Computed values

| Compound | Symmetry | Case | Theory | Remark | Result |
|---|---|---|---|---|---|
| Mo (molybdenum) | Im$\bar{3}$m | adsorbed F* on the (110) facet, unreconstructed vicinal (5 4 $\bar{1}$) surface, steps along [1$\bar{1}$1], terrace width 11.5 Å, one F per 8.1 Å of step length, F at a step site, bound to 1 step-edge Mo | DFT-PBEsol | - | height relative to the unrelaxed step edge 1.66 Å; Δx from the unrelaxed step edge (+x towards the lower terrace) 0.85 Å; shortest fluorine-molybdenum distance 1.88 Å |
| interstitial C at the coincidence interface of B20 CoSi(001) with two sheets of graphene | - | solute coverage of one atom per 0.77 nm², surface unit cells matched 4:15, relative rotation 15°, 0.8% and -3% strain on graphene | rev-vdW-DF2 | not checked against measurements; an idealized interface, with no sites tried inside the graphene; the interface was relaxed in a higher electronic state | E$_{seg}$ at the most stable site, relative to a bulk CoSi interstitial site (negative = bound) -2.34 eV |
| α-alumina | - | H–Cl defect pair ($\mathrm{H_{i}}$–$\mathrm{Cl_{O}}$), charge +1, spin 1/2, about C1 symmetry, nucleus: H with 2 Al at 1.83 to 1.93 Å and 6 O at 2.00 to 2.09 Å, part of the defect and with the most spin | hybrid DFT (HSE06) | this charge is never the stable one | isotropic component of the ¹H hyperfine tensor 1395 MHz; ¹H anisotropic hyperfine constant b (A∥ = a + 2b) 9.58 MHz; atomic spin population (Voronoi partitioning) 0.644 electrons; PAW-sphere s spin population of the atom 0.362 electrons; p-orbital spin population in the atom's PAW sphere 0.002 electrons |
| B2H6 adsorbed on Si0.5Ge0.5(100), with OH on each dimer's Si and H on its Ge, on alternate sides of the row | - | coverage 0.82 per nm², intact | r2SCAN+rVV10 | one random arrangement of the alloy | adsorbate net charge from Bader analysis 0.00 e; vacuum-level change caused by the adsorbate 0.13 eV |
| Cu adsorbed on free-standing single-layer 2H-MoTe$_{2}$ | - | - | rev-vdW-DF2 | the same atoms are lower as another defect; such values missed their lab check | E(0/+1) - E$_{VBM}$ 0.61 eV; E$_{CBM}$ - E(0/+1) 0.50 eV; (+1/0) charge transition level relative to the vacuum level -4.47 eV |
| the reaction SiBrCl2* → SiBrCl* + Cl* on Si-terminated tetragonal MoSi2(112) | - | - | rev-vdW-DF2 | this method missed its lab check; the saddle is mainly another motion than the bond's breaking | E$_{TS}$ − E$_{IS}$, with the adsorbed reactant as initial state 0.16 eV |
| NiAl (nickel monoaluminide) | Pm$\bar{3}$m | V_Al–N complex, N adjacent to 2 Ni and 3 Al, one Ni_Al antisite formed by Ni vacating its own site | r2SCAN+rVV10 on rescaled r2SCAN geometries | not checked against measurements; the lone vacancy reconstructs, with one Ni atom moved from its own site to a site of Al | binding energy E$_{b}$ between the vacancy and the N interstitial (zero-point vibrations omitted, positive if binding is favourable) 1.19 eV; trapping energy of interstitial nitrogen at the vacancy (positive if trapping is favourable, including r2SCAN zero-point energy) 1.19 eV |
| SiMe2(NMe2)2 adsorbed on bare bixbyite In2O3(111) | - | adsorbed without dissociation, 0.56/nm² | r2SCAN+rVV10 | - | slab deformation energy 0.26 eV; energy cost of distorting the adsorbate from its free geometry to its adsorbed geometry 0.82 eV; adsorbate-surface interaction energy relative to the deformed fragments -2.94 eV; dispersion component of the adsorption energy from the nonlocal correlation functional -0.81 eV |
| gaseous TiI4 | - | N$_{2}$ bath gas at 100 Pa, reactant at 10 Pa | r2SCAN-D4//PBE0-D3(BJ) | not checked against measurements | equilibrium monomer fraction at 100 °C (log10, fraction of formula units) 0.0; equilibrium monomer fraction at 200 °C (log10, fraction of formula units) 0.0; equilibrium monomer fraction at 300 °C (log10, fraction of formula units) 0.0; equilibrium monomer fraction at 400 °C (log10, fraction of formula units) 0.0 |
| amorphous In-Ga oxide (In:Ga = 1:2) | - | Ga atom (bonded to 4 O; 3.43 Å from the defect) at an O vacancy (charge 0; the missing O was bonded to 1 In and 2 Ga; nearest metals Ga at 1.4 Å, Ga at 2.0 Å, In at 2.1 Å, Ga at 3.4 Å and Ga at 3.4 Å) | DFT (r2SCAN) | not checked against measurements; a learned potential made the glass; with the core hole its sign may differ | initial-state gallium 1s core-electron binding energy minus its mean value in the film without defects 0.42 eV; initial-state gallium 1s core-electron binding energy minus that of the same atom without the defect 0.27 eV |
| Al(110) slab, initially bare, with Br surface coverage of 1.1 atoms per square nanometre | - | 0.90 nm² surface cell | r2SCAN+rVV10 | this method missed its lab check on level shifts | work function 4.69 eV; shift in work function (ΔΦ) caused by the surface modification 0.51 eV |
| YNi$_{2}$P$_{2}$ | I4/mmm | r2SCAN-optimized geometry | DFT-PBEsol | - | Fermi velocity averaged over the Fermi surface 5.50 ×10⁵ m/s |
| Si (silicon) | - | substitutional Cd atom ($\mathrm{Cd_{Si}}$), charge -1, spin 1/2, about Cs symmetry, nucleus: Si with 4 Si at 2.36 Å, 3.72 Å from the atom with the most spin, mean of 2 alike | hybrid DFT (HSE06) | sensitive to the k-mesh; the isotropic part lacks core polarization | ²⁹Si isotropic hyperfine coupling constant -21.3 MHz; anisotropic ²⁹Si hyperfine constant b (A∥ = a + 2b) -4.81 MHz |
| monoclinic (P21/c) Hf0.5Zr0.5O2 with Ge on 18.8% of the cation sites | - | stress-free, one quasi-random Hf13Zr13Ge6O64 cell | hybrid DFT (HSE06) | not checked against measurements; the monoclinic phase is strongly distorted | shortest cell edge in the pseudocubic setting 5.068 Å; intermediate axis length of the pseudocubic unit cell 5.075 Å; maximum pseudocubic lattice parameter 5.366 Å |
| HfO2 on GaN(0001) | - | mean line of the regular N atoms inside the GaN in a stack | PBEsol ΔSCF on HSE06 geometries | one small model of the interface | N 1s core-level binding energy with respect to the valence band maximum of GaN, calibrated against one experimental line 396.18 eV |
| La$_{4}$MgIr | F$\bar{4}$3m | r2SCAN-optimized geometry | LAK + Boltzmann transport with a constant relaxation time | the same calculation in r2SCAN missed its lab check on Hall coefficients for a constant mean free path | ordinary low-field Hall coefficient R$_{H}$ at 295 K (negative for electrons) -21.4 ×10⁻¹⁰ m³/C |